PBEsol ΔSCF on r2SCAN geometries predicts that a Ti atom (bonded to 4 N at 1.96 to 2.12 Å and 1 O at 2.09 Å; 3.2 Å from the defect's centre; in the electrode's outer plane) at Al on N's site (2.4 Å into the monoclinic HfO2(010) from the electrode's outer plane) in a stack of TiN(001)/m-HfO2(010)/TiN(001) stack with 3.7 extra O atoms per nm² (remark: atoms' shifts narrowly missed their lab check; one small model of the interface; includes a wider rearrangement of the stack; atoms move off their sites) has a change in the same atom's Ti 2p binding energy on introducing the defect of -0.58 eV, a Ti 2p chemical shift due to initial-state effects, relative to the same atom in the defect-free system of -0.66 eV and a final-state relaxation contribution to the Ti 2p BE shift vs. the same atom with no defect of 0.08 eV.